- silicon (100) surface in the 2×1 reconstruction with one hydrogen atom at each end of every dimer, etch step (*Si)2(*SiH)Si• + SF4(g) → (*Si)2(*SiH)SiF + SF3(g) (the dangling bond taking F from SF4), A_cell = 1.18 nm²: HSE06-D3(BJ)//r2SCAN+rVV10 (remark: its k-points omit Γ, so the gap may be too wide) calculated gap of the thin slab with its surface states (before the step) 1.47 eV, highest occupied level of the slab (before the step, relative to vacuum) -5.29 eV, lowest unoccupied level of the slab (before the step, relative to vacuum) -3.82 eV, calculated gap of the thin slab with its surface states (at the transition state) 1.28 eV
- solid Ni(C11H25NPS)2 (C11H25NPS has SMILES CC(C)N=P([S-])(C(C)(C)C)C(C)(C)C), molecular solid crystallizing in P21/c, primitive cell containing 4 formula units: r2SCAN+rVV10//rev-vdW-DF2 (remark: the same calculation in rev-vdW-DF2 missed its lab check on differences between like compounds) static sublimation energy (no vibrations) 152.2 kJ/mol, sublimation enthalpy at 298 K (estimated as the static energy minus 2RT) 147.2 kJ/mol
- clean Ge(001)-2×1, reaction InCl3(g) → InCl2* + Cl* (dissociative adsorption; the two halves go to neighbouring atoms of two dimers in one row) at whichever two nearby dimer atoms give the lowest path (bare Ge and bare Ge), 2.56 nm² cell: HSE06-D3(BJ)//r2SCAN+rVV10 (remark: r2SCAN+rVV10 missed its lab check on barriers; a lower path may exist; a state with two lone dangling bonds may have a lower, spin-polarized form; the saddle may be that of another motion) activation barrier (from the adsorbed state) 0.47 eV, transition-state energy (relative to the separated reactants) -2.36 eV
- reaction Al(CH₃)₂Cl* → Al(CH₃)Cl* + CH₃* on Al/Ni-terminated NiAl(110) precovered with 7.5 CH₃ per nm², slab cell with a surface area of 0.94 nm²: harmonic transition-state theory on r2SCAN+rVV10//rev-vdW-DF2 (remark: the same calculation in rev-vdW-DF2 missed its lab check on clean surfaces' barriers; the layer has a lower arrangement that the search missed; the barrier may be far too high, as the path may not begin at the reactant's lowest pose; the saddle has no imaginary mode on a rigid slab; the layer rearranges into a higher form than its reference, and a lower one may exist; may be too fast, as any rise to the separated fragments isn't counted) log10 of the reaction probability per collision from the gas (300 °C, if the layer doesn't block it) -11.5
- hexagonal La2O3 [P-3m1], Ti on La's site, charge +2, spin 1/2, about Cs symmetry, nucleus: Ti with 4 O at 1.82 to 1.84 Å, part of the defect, 3.32 Å from the atom with the most spin: DD-PBE0 on HSE06 geometries net spin on the atom (in its Voronoi cell) -0.008 electrons
- GaAs(110), with one OH on each top Ga and one H on each top As, surface O atom (bonded to H and Ga, and to Zn of the adsorbate; level with the adsorbate-free surface's top heavy atom) beside the adsorbed product of the step O-H* + ZnEt2 → O-ZnEt* + C2H6, coverage 0.74 per nm²: HSE06 ΔSCF on r2SCAN+rVV10 geometries (remark: its lab check passed, but had no case like this; the surface is metastable, as it has a lower form; the product may have lower forms) core-level O 1s binding energy (from the vacuum level of the adsorbate-free surface, calibrated to one measured line) 536.27 eV
- a free-standing (001) film of 6 cation layers cut from monoclinic (P21/c) ZrO2, 2×1 cell, bare, doped with 1 Si for Zr per 54 Å² cell, dopants in the outermost cation layer: r2SCAN on r2SCAN+rVV10 geometries (remark: not checked against measurements) solution energy (taking up α-cristobalite and giving off monoclinic ZrO2) -0.671 eV per Si, change on doping in the vacuum-level step (face near the dopants minus far face) -0.23 eV
- HfZrO4 [Pc], F on O's site next to Ti on Hf's site, an ordered alloy, in its lowest form at each charge: HSE06 (remark: not checked against measurements) change in formation energy at a hydrostatic volume change of -1.5% (charge +1, Fermi level at the valence band top) -80 meV, change in formation energy at a hydrostatic volume change of +1.5% (charge +1, Fermi level at the valence band top) 58 meV, change in formation energy at -2% biaxial strain in the (001) plane (charge +1, Fermi level at the valence band top) -168 meV, change in formation energy at +2% biaxial strain in the (001) plane (charge +1, Fermi level at the valence band top) 27 meV, change in formation energy at -1% strain under uniaxial stress along [100] (charge +1, Fermi level at the valence band top) 16 meV, change in formation energy at +1% strain under uniaxial stress along [100] (charge +1, Fermi level at the valence band top) -27 meV
- SiH₂Cl₂ on CoSi(100) with mixed Co/Si termination and an iPr-amd precoverage of 1.3 per nm², 1.56 nm² cell, iPr-amd: N,N'-diisopropylacetamidinate: RPBE//rev-vdW-DF2 (remark: the same calculation in rev-vdW-DF2 missed its lab check on clean surfaces; it may split as it lands) adsorption energy (negative if bound) -0.20 eV
- SiC [P63mc], Ge on Si's site at the C core of the basal 30° Shockley partial, 4H polytype, Burgers vector 1/3⟨1-100⟩, line along ⟨11-20⟩, glide plane (0001), core structure: glide set, with its core atoms paired along the line, one defect per 12.3 Å of line: r²SCAN distance from Ge to its nearest atom (in the bulk, charge 0) 1.95 Å, Löwdin charge of Ge (in the bulk, charge 0) 0.89 e, relaxation volume (in the bulk, charge 0) 3.0 Å³
- AlN:Ca,Zr (16.7 and 16.7 cat%, respectively), layered hexagonal structure with the layers fixed flat, εxx = εyy = 0% referred to the wurtzite phase's (0001) plane, one SQS realization, Al₃₂Ca₈Zr₈N₄₈: r2SCAN+rVV10 (remark: not checked against measurements) lattice constant a 3.306 Å, lattice constant c 4.676 Å
- initially bare cubic TaN(100), then modified (added O: 5.2 per nm²), recoil ejection of N from the surface, 10.39 eV primary knock-on atom N, 0.81 Å deeper than the outermost atom, 3 N–Ta bonds to the slab, directed along the normal toward vacuum, 0.77 nm² cell, 0 K, one simulation: r2SCAN molecular dynamics gain in potential energy (at 4.62 fs) 1.53 eV, gain in potential energy (at 9.91 fs) 4.37 eV, gain in potential energy (at 15.34 fs) 6.09 eV, gain in potential energy (at 23.05 fs) 6.93 eV, gain in potential energy (at 33.39 fs) 7.50 eV, gain in potential energy (at 43.34 fs) 7.96 eV
- 6-atom Fe cluster on β-Si₃N₄(101̄0) with 4.5 NH₂ and 4.5 NH per nm², lowest-energy geometry found, no chemical reaction with the support: r2SCAN+rVV10 (remark: this method missed its lab check; may include a change of the surface itself; rests on an intact structure that is metastable against reacting with the surface) binding energy per atom against isolated adatoms (positive if bound) 1.65 eV, energy to detach one atom as an isolated adatom 2.31 eV
- the first transition state in the aqueous cleavage of the Hf-O bond of HfF3-OHf(OH)3 (a cluster model of HfO2) by HCl, 3 further explicit waters, etchant at 1 mol/L, its parts already together, a path on which the metal first binds the new group; at this point: Hf-Cl forms: B3LYP-D4/C-PCM Hf-O distance (bond to the leaving group) 2.081 Å, magnitude of the imaginary frequency 47 cm-1, Hf-Cl distance (forming bond) 3.632 Å, angle between the forming bond and the bond to the leaving group 72 degrees
- gaseous P(tBu)Cl2, name: (tert-butyl)dichlorophosphine: G0W0@ωB97X-D3(BJ)//ωB97X-D3(BJ) (remark: not checked against measurements) binding energy of occupied level 14 (counted from the highest, with levels of like energy grouped) 20.1 eV, binding energy of occupied level 15 (counted from the highest, with levels of like energy grouped) 22.7 eV, binding energy of occupied level 16 (counted from the highest, with levels of like energy grouped) 25.0 eV, binding energy of occupied level 17 (counted from the highest, with levels of like energy grouped) 25.6 eV, binding energy of occupied level 18 (counted from the highest, with levels of like energy grouped) 26.7 eV
- quartz-type GeO₂, V_Ge–Hf_Ge center, lowest-energy structure taken separately for each charge: DD-r2SCAN (remark: the supercell may bias an open shell's anisotropy; depends on the cell's size; not checked against measurements) lowest principal value of the elastic dipole (positive if it expands the crystal) (charge -1, Fermi level at the valence band top) -14.2 eV, middle principal value of the elastic dipole (positive if it expands the crystal) (charge -1, Fermi level at the valence band top) 0.5 eV, highest principal value of the elastic dipole (positive if it expands the crystal) (charge -1, Fermi level at the valence band top) 12.0 eV